Q: What does r2SCAN+rVV10+SOC give for a neutral Hg interstitial in Cd2HgZn3S6 in Pm (24-atom cell, from the pure elements) (remark: doubtful: it includes the strain energy of another functional's geometry)?
A: The defect formation enthalpy ΔHf is 2.67 eV.